[PET-OMAD-S (machine-learned potential)] BBaF₁₀P (space group P6̄2m), (0001) plane strained biaxially by +1.5%: ΔE vs. the undeformed cell = 0.613 meV atom⁻¹, average in-plane stress (tensile positive) = 0.426 GPa
[GGA-PBEsol] β-tridymite SiO2 (space group P63/mmc), -2.4% uniaxial strain along [11-20]: ΔE vs. the undeformed cell = 4.688 meV atom⁻¹, axial stress under uniaxial loading (tensile positive) = -3.507 GPa
[rigid-ion Morse (force field)] high-temperature clinoenstatite (MgSiO3) (space group C2/c), +1% uniaxial strain along [100], other dimensions held: ΔE vs. the undeformed cell = 0.537 meV atom⁻¹, axial stress under uniaxial loading (tensile positive) = 1.532 GPa
[Stillinger-Weber (force field)] ordered Cd₀.₅Zn₀.₅Se (space group P3m1), (0001) plane strained biaxially by +0.5%: ΔE vs. the undeformed cell = 0.513 meV atom⁻¹, average in-plane stress (tensile positive) = 0.648 GPa
[DFT-LDA] hexagonal HgO, (0001) plane strained biaxially by -0.75%: ΔE vs. the undeformed cell = 0.336 meV atom⁻¹, average in-plane stress (tensile positive) = -0.471 GPa
[GGA-PBE] CdCs₆NiO₂ (space group P6̄m2), under biaxial strain of -1.5% in the (101̄0) plane, other dimensions fixed (remark: doubtful): ΔE vs. the undeformed cell = 1.240 meV atom⁻¹
[SevenNet-l3i5 (machine-learned potential)] SSn (space group Pnma), under uniaxial strain of -1% in the [001] direction: ΔE vs. the undeformed cell = 0.118 meV atom⁻¹, axial stress under uniaxial loading (tensile positive) = -0.150 GPa
[PET-MAD-S 1.6 (machine-learned potential)] MoReS₂Se₂, freestanding sheet, +3% in-plane uniaxial strain perpendicular to the shortest lattice vector: ΔE vs. the undeformed cell = 4.890 meV atom⁻¹, uniaxial stress (tension positive) = 1.809 N/m
[DFT-LDA] ordered Sn₀.₂₅Si₀.₇₅ (space group P3m1), ε = +1.6% along [112̄0], all other strain components zero: ΔE vs. the undeformed cell = 2.286 meV atom⁻¹, axial stress under uniaxial loading (tensile positive) = 2.107 GPa
[PET-OMat-S (machine-learned potential)] MnP-type PdSi, (001) plane strained biaxially by +0.75%: ΔE vs. the undeformed cell = 0.920 meV atom⁻¹, average in-plane stress (tensile positive) = 1.334 GPa
[rigid-ion Morse (force field)] Mg2Zn3O5 (space group R3m), -2.25% biaxial strain in the (11-20) plane: ΔE vs. the undeformed cell = 7.376 meV atom⁻¹, average in-plane stress (tensile positive) = -4.313 GPa
[MACE-MPA-0 (machine-learned potential)] GeO₈SiSn₂ (space group Cmmm), ε = +2.4% along [001], all other strain components zero: ΔE vs. the undeformed cell = 7.349 meV atom⁻¹, axial stress under uniaxial loading (tensile positive) = 9.017 GPa
[PET-OMAD-S (machine-learned potential)] PtSe₈Sn₂Zr, freestanding sheet, +0.75% in-plane biaxial strain: ΔE vs. the undeformed cell = 0.957 meV atom⁻¹, mean normal membrane stress (tension positive) = 0.498 N/m
[GGA-PBE] ordered Sn₁.₅Ge₂.₅C (space group Imm2), (001) plane strained biaxially by +1.5%: ΔE vs. the undeformed cell = 3.381 meV atom⁻¹, average in-plane stress (tensile positive) = 1.611 GPa
[GFN1-xTB (tight binding)] Co₃NiSi₈ (space group C2/m), under uniaxial strain of +0.5% in the [010] direction: ΔE vs. the undeformed cell = 0.135 meV atom⁻¹, axial stress under uniaxial loading (tensile positive) = 0.585 GPa
[SevenNet-0 (machine-learned potential)] Zr6Al2CO (space group C2/m), +1.2% biaxial strain in the (001) plane: ΔE vs. the undeformed cell = 2.970 meV atom⁻¹, average in-plane stress (tensile positive) = 2.186 GPa
[GGA-PBE] cuprite Cu₂O, under uniaxial strain of +1.5% in the [110] direction: ΔE vs. the undeformed cell = 0.247 meV atom⁻¹, axial stress under uniaxial loading (tensile positive) = 0.322 GPa
[MACE-MPA-0 (machine-learned potential)] C₇Hf₃Nb₂Ti₂ (space group Imm2), (001) plane strained biaxially by +1.5%: ΔE vs. the undeformed cell = 9.176 meV atom⁻¹, average in-plane stress (tensile positive) = 8.296 GPa
[PET-MAD-S 1.6 (machine-learned potential)] W4MoN5 (space group P-6m2), +0.8% biaxial strain in the (0001) plane: ΔE vs. the undeformed cell = 2.064 meV atom⁻¹, average in-plane stress (tensile positive) = 4.001 GPa
[GGA-PBEsol] As₂Ga₂In₂PSb (space group Pmm2), under uniaxial strain of -1.6% in the [001] direction: ΔE vs. the undeformed cell = 1.201 meV atom⁻¹, axial stress under uniaxial loading (tensile positive) = -0.877 GPa
[PET-OMat-S (machine-learned potential)] Al₃As₂P (space group Cmc2₁), ε = +3% along [010], all other strain components zero: ΔE vs. the undeformed cell = 7.967 meV atom⁻¹, axial stress under uniaxial loading (tensile positive) = 3.711 GPa
[DFT-LDA] ordered Sn₀.₃₁₂₅Ge₀.₀₆₂₅Si₀.₆₂₅ (space group P2), (100) plane strained biaxially by +2%: ΔE vs. the undeformed cell = 7.064 meV atom⁻¹, average in-plane stress (tensile positive) = 2.295 GPa
[rigid-ion Morse (force field)] γ-GeMg₂O₄, (110) plane strained biaxially by -1%: ΔE vs. the undeformed cell = 2.117 meV atom⁻¹, average in-plane stress (tensile positive) = -3.303 GPa
[MACE-MPA-0 (machine-learned potential)] Al₂MnNi (space group P4/mmm), (100) plane strained biaxially by -1.5%: ΔE vs. the undeformed cell = 3.673 meV atom⁻¹, average in-plane stress (tensile positive) = -3.089 GPa
[optB88-vdW] chalcopyrite AgInS₂, (110) plane strained biaxially by -3%: ΔE vs. the undeformed cell = 10.23 meV atom⁻¹, average in-plane stress (tensile positive) = -2.155 GPa
[PET-OMat-S (machine-learned potential)] Pd5Al3 (space group Pbam), +3% biaxial strain in the (010) plane, other dimensions held: ΔE vs. the undeformed cell = 25.20 meV atom⁻¹, average in-plane stress (tensile positive) = 8.443 GPa
[PET-OMat-S (machine-learned potential)] spinel CdIn₂O₄ (space group Fd3̄m), (110) plane strained biaxially by +0.75%: ΔE vs. the undeformed cell = 1.022 meV atom⁻¹, average in-plane stress (tensile positive) = 1.489 GPa
[SevenNet-0 (machine-learned potential)] Mg3Na2P2S (space group P4/mmm), -2.4% biaxial strain in the (001) plane: ΔE vs. the undeformed cell = 8.440 meV atom⁻¹, average in-plane stress (tensile positive) = -3.082 GPa
[GGA-PBEsol] orthorhombic CaCl2 (space group Pnnm), +2% biaxial strain in the (100) plane: ΔE vs. the undeformed cell = 2.428 meV atom⁻¹, average in-plane stress (tensile positive) = 0.764 GPa
[MACE-MPA-0 (machine-learned potential)] AlBi₂FeO₆ (space group R3), under uniaxial strain of +2% in the [0001] direction: ΔE vs. the undeformed cell = 2.378 meV atom⁻¹, axial stress under uniaxial loading (tensile positive) = 3.021 GPa
[PET-MAD-S 1.6+D3(BJ) (machine-learned potential)] Bi3SbSe3Te3 (space group R3m), +4.5% shear strain between [11-20] and [1-100]: ΔE vs. the undeformed cell = 4.638 meV atom⁻¹, shear component of the stress tensor = 1.059 GPa
[r²SCAN] CsCl-type IrLu, under biaxial strain of +1% in the (001) plane, other dimensions fixed: ΔE vs. the undeformed cell = 3.627 meV atom⁻¹, average in-plane stress (tensile positive) = 3.742 GPa